DFT results

1. lanthanum stannate in Fd-3m: HSE06 (on a learned potential's structures, which DFT didn't relax again where its forces were small, with any size correction from that potential's own relaxations, and in HSE06's lattice) HSE06 diffusion barrier for interstitial copper along the most favourable path 1.751 eV
2. chekhovichite (Bi2O11Te4): HSE06 (on a learned potential's structures, which DFT didn't relax again where its forces were small, with any size correction from that potential's own relaxations, and in HSE06's lattice) (remark: here with no correction for the supercell's size) HSE06 diffusion barrier for interstitial copper along the most favourable path 0.686 eV
3. aluminum tantalate in C2/m: a search for hops corrected in HSE06 (with a learned potential, which alone relaxed some or all structures) HSE06 diffusion barrier for interstitial copper along the most favourable path 0.617 eV